Calculated properties

PBEsol run on Si: silicon with 1 B and 1 Sn added, and 3 Si removed, in charge state −1, structure bf854e finished: energy from the start = -0.30 eV